Simulation summary

Bi2Sb2STe5, neutral Te monovacancy (site 3 of 5) in a sheet, simulation box of 20 atoms | HSE06@PBE | calculated largest gap near EF: 0.680 eV | calculated E_gap (HOMO-LUMO): 0.680 eV
MgIr4, (110) film, about 13 Å thick ({210} on the underlying cubic axes) | optB88-vdW | N(E) within ~0.2 eV of EF: 0.840 states/eV per atom
CV2 (space group P-3m1, no. 164), substitutional Se on the C site, on 1 of 9 sublattice sites | PET-MAD-S 1.6 (machine-learned potential) | ΔE_sub: 3.4 eV
Zr4ZnInC2 (space group P-6m2), (11-20) surface, 5.0 Å film | HSE06 (remark: doubtful: it includes the strain energy of another functional's geometry) | surface energy σ: 2.1 J/m^2
IrCo2Ni2Al5 intermetallic (space group P4mm, no. 99), neutral Ni monovacancy (next to 8 Al, 2 Co and 4 Ni), simulation box of 40 atoms | r2SCAN | N(E) within ~0.4 eV of EF: 0.339 states/eV per atom | spin polarization near the Fermi level: 14.67 % | total spin magnetic moment of the cell: 5.374 Bohr magnetons | maximum site-projected spin moment: 0.841 Bohr magnetons
PbSnS2 (lead tin sulfide) (space group C2/m, no. 12), neutral S monovacancy (site 3 of 4), simulation box of 48 atoms | r2SCAN | avg. 1NN radial relaxation around the defect (+ outward, − inward): -0.173 Å | maximum atomic displacement in the host lattice: 0.515 Å
ordered Cs0.4Li0.6I (space group C2/m, no. 12), substitutional Te on the I site (3-fold site), doped with 10% tellurium | vdW-DF-cx | total spin magnetic moment of the cell: 1 Bohr magnetons | maximum site-projected spin moment: 0.785 Bohr magnetons
La6RhCo2 (space group P-31m) | AM05 (remark: doubtful: it includes the strain energy of another functional's geometry) | formation energy: -0.1 eV/atom